Calculated properties

Calculations on ZrSi2C3 [Imm2] (+3% uniaxial strain along [010], other dimensions held) with AM05 yield a calculated smallest valence-to-conduction band gap at the same k-point of 0.336 eV.
With WC, we obtain for SnGeO3 [R3m] a formation enthalpy of -1.34 eV atom⁻¹.